DFT results

CrTa₇ (space group C2/m)
functional: PET-OMat-S (machine-learned potential)
modulus of rigidity (Hill average): 39.00 GPa
Hill Young's modulus E_H: 109.5 GPa
ν_H: 0.404
longitudinal sound velocity v_l (polycrystalline): 3.937 km s⁻¹
S-wave velocity of the polycrystalline material: 1.579 km s⁻¹
Debye temperature (elastic): 205.1 K

MnNi₄Pt₃ (space group P4/mmm), biaxial ε_∥ = -0.5%, (001) plane
functional: LDA
remark: not the ground state; doubtful
V/N: 12 Å³/atom